DFT results

Zn5HgO6 (C2/m, no. 12) by sX-LDA -> theoretical E_gap 1.28 eV
PbSnO3 (R-3) by DFT-r2SCAN -> nearest-neighbor distance averaged over all atoms 2.112 Å, lattice parameter along the a axis 5.448 Å, average Pb-site bond length (6 nearest neighbors) 2.959 Å
Z-phase TaCrN (P4/nmm) by MACE-MPA-0 (machine-learned potential) -> incompressibility 268 GPa
CsLiPtF6 (P312, no. 149) by DFT-PBEsol -> VRH shear modulus G 10.19 GPa, polycrystalline Young's modulus (Hill) 26.87 GPa, elastic stiffness coefficient c11 36.01 GPa, elastic stiffness coefficient c12 16.53 GPa, elastic stiffness coefficient c13 17.91 GPa
Zr2WN3 (Immm, no. 71) by DFT-PBEsol -> frequency of the lowest Γ-point optical mode (negative values denote imaginary frequencies) -63.04 cm^-1
ordered In0.25Al0.5Ga0.25As0.5Sb0.5 (Pm, no. 6), (010) plane strained biaxially by +1.5% by PET-OMAD-S (machine-learned potential) -> V/N 27.6 Å^3/atom
Sc2RuNi (Fm-3m, no. 225) by RPA@r²SCAN -> E_f -0.57 eV atom⁻¹
ordered CdSn0.5Ge0.5Br4 (P-1, no. 2) by vdW-DF2 -> V/N 33.8 Å^3/atom